Computed values

With BSE on r²SCAN, we obtain for Cu<sub>2</sub>AlBS<sub>4</sub> (space group No. 82) a linear dichroism of the B K edge of 2.20 Mb.

With HSEsol, we obtain for Ba<sub>2</sub>AsCl (space group No. 141) (remark: without LO-TO splitting) a top optical phonon of 144 cm-1.

Calculations on La<sub>3</sub>TbO<sub>6</sub> (21-31) (space group No. 148) with r²SCAN yield a surface energy of 1.04 J/m2.

Calculations on D024 ZrPt<sub>3</sub> with r²SCAN yield a shear modulus of 108 GPa and a Young's modulus of 283 GPa.

With r²SCAN, we obtain for Ca<sub>3</sub>MgTe<sub>4</sub> (space group No. 65) a calculated band gap of 2.07 eV.

Calculations on zircon-type YVO<sub>4</sub> with r²SCAN yield a lattice thermal conductivity along a at 600 K by the Boltzmann equation in r2SCAN of 3.97 W/(m K), a lattice thermal conductivity along b at 600 K by the Boltzmann equation in r2SCAN of 3.97 W/(m K), a lattice thermal conductivity along c at 600 K by the Boltzmann equation in r2SCAN of 5.49 W/(m K), a free path beyond which half of the heat is carried at 600 K by the Boltzmann equation in r2SCAN of 9.6 nm, a mean lattice thermal conductivity with one isotope of each element at 600 K by the Boltzmann equation in r2SCAN of 4.48 W/(m K) and a share of the heat-carrying phonons' scattering that is by four-phonon collisions at 600 K by the Boltzmann equation in r2SCAN of 16.2 %.

With r²SCAN, for the best-conducting or the mean polarisation, we obtain for Mg<sub>5</sub>Ta<sub>3</sub>N<sub>8</sub> (space group No. 166) (wavelength: 633, thickness: 10) an energy of the lowest plasmon for the best-conducting or the mean polarisation of 1.27 eV.

With HSE, we obtain for MgB<sub>4</sub> (space group No. 62) (temperature: 300) a lattice thermal conductivity along c at 300 K by the Boltzmann equation in HSE06 of 13.93 W/(m K).

With r²SCAN+rVV10, we obtain for Sr<sub>4</sub>SiP<sub>4</sub> (space group No. 218) an energy of formation of -1.23 eV/atom.

Calculations on Ta<sub>4</sub>SnC<sub>2</sub> (space group No. 63) with r²SCAN with the coupling to phonons yield a Sommerfeld coefficient γ in r2SCAN of 10.23 mJ/(mol K²).

With r²SCAN with the coupling to phonons, we obtain for Ga3Se4 (space group Fd-3m) a Sommerfeld coefficient γ in r2SCAN, with any correction for spin-orbit coupling of 6.48 mJ/(mol K²).

Calculations on Pd<sub>3</sub>Se<sub>8</sub> (space group No. 148) with r²SCAN yield a net moment of 0.00 μB/atom.

Calculations on CaCdF<sub>4</sub> (space group No. 123) with r²SCAN, of the electrons alone, at long wavelengths yield a birefringence of 0.003 and a refractive index of 1.551.

Calculations on ScTi<sub>2</sub>N (110) (space group No. 65) with r²SCAN yield a surface energy of 1.99 J/m2.

Calculations on Ca6VO8 (space group Fm-3m) with HSE yield a calculated band gap of 3.03 eV.

Calculations on Zr<sub>5</sub>Au<sub>3</sub> (space group No. 123) with r²SCAN (remark: the magnetic order is undecided) yield a largest atomic moment of 0.61 μB, a magnetisation of 0.09 T, a size of the spin polarisation at Fermi level of 1 % and a lead of parallel spins over the best other order of -4 meV per magnetic atom.

Calculations on sulvanite Cu<sub>3</sub>TaTe<sub>4</sub> with harmonic phonons in HSE06 (as a correction to r²SCAN's) yield a root-mean-square displacement of Te along one axis at 298 K by HSE06 of 0.1093 Å and a mean frequency of Te's vibrations by HSE06 of 120 cm⁻¹.

With r²SCAN, we obtain for Sc<sub>3</sub>Mg<sub>2</sub>Zr (space group No. 123) a volume of 23.7 Å³/atom.

Calculations on MnCoSi<sub>2</sub> (space group No. 4) with r²SCAN yield an energy of formation of -0.36 eV/atom.

With rev-vdW-DF2, we obtain for chalcopyrite CuBSe<sub>2</sub> (space group No. 122) a volume of 17.1 Å³/atom.

With r²SCAN, we obtain for Zr<sub>3</sub>Tc<sub>2</sub>Pd (space group No. 123) a phonon-limited resistivity at 300 K along the best direction in r2SCAN, with any correction for spin-orbit coupling of 8.40 μΩ cm.

With r²SCAN+U, we obtain for Sr<sub>3</sub>CuMnO<sub>6</sub> (space group No. 15) an energy of formation of -2.46 eV/atom.

Calculations on Sr2Sb2O7 (space group Imma) with r²SCAN yield a shear modulus of 89 GPa and a Young's modulus of 222 GPa.

With r²SCAN, we obtain for SrY<sub>2</sub>F<sub>8</sub> (001) (space group No. 12) an ionization energy of 8.54 eV.

Calculations on AgHg<sub>2</sub>BS<sub>4</sub> (space group No. 31) with a switching path (energies and Berry phases in r²SCAN) yield an ideal switching field of 25.5 MV/cm.

Calculations on HgCdS2 (space group P3m1) (wavelength: 580, thickness: 600, diameter: 10, bias: 0.5, gap: HSE06, bands: semilocal, shift: 0.36) with HSE06, with r²SCAN's spin-orbit correction and a shift set by hand (remark: with an input set by hand) yield a calculated band gap in the photodiode of 1.51 eV.

Calculations on V<sub>3</sub>O<sub>7</sub> (space group No. 15) (gap: own, wavelength: 589, thickness: 200) with r²SCAN+U with independent particles and r²SCAN+U's gap, at long wavelengths yield a long-wave refractive index by independent particles of 2.47 and a long-wave birefringence by independent particles of 0.098.

With Boltzmann equation in r²SCAN+rVV10, we obtain for Ruddlesden-Popper Ba<sub>2</sub>ZrO<sub>4</sub> (space group No. 139) a share of the lattice thermal conductivity that is tunnelling between modes at 300 K by the Boltzmann equation in r2SCAN of 7.57 %, a ratio of the best direction's lattice thermal conductivity to the worst's at 300 K by the Boltzmann equation in r2SCAN of 1.31, a lattice thermal conductivity in its worst direction at 300 K by the Boltzmann equation in r2SCAN of 3.36 W/(m K), a mean width of the phonons, as a share of their frequency, at 300 K by the Boltzmann equation in r2SCAN of 4.05 % and a mean lattice thermal conductivity in r2SCAN with dispersion forces at 300 K of 4.05 W/(m K).

Calculations on Sc<sub>3</sub>Ir<sub>2</sub> (space group No. 164) with r²SCAN+rVV10 yield a bulk modulus of 131 GPa.

Calculations on SrY<sub>2</sub>Se<sub>4</sub> (space group No. 62) with r²SCAN+rVV10 yield an electrons' distance to the next band at their edge of 0.52 eV, a holes' least distance to the next band, among the states near their edge of 0.05 eV, a hole mass in the lightest direction of 0.35 mₑ, a hole mass in the heaviest direction of 2.09 mₑ, a distance from the holes' edge to the other spin's of 0.00 eV and a holes' distance to the next band at their edge of 0.25 eV.

With r²SCAN, we obtain for SrAu<sub>3</sub>Al<sub>3</sub> (space group No. 59) a root-mean-square Fermi velocity of 7.73 10⁵ m/s, a plasma frequency along a of 5.83 eV, a plasma frequency along b of 4.61 eV and a plasma frequency along c of 3.40 eV.

With r²SCAN, we obtain for La<sub>2</sub>CrO<sub>6</sub> (space group No. 15) a bulk modulus of 109 GPa.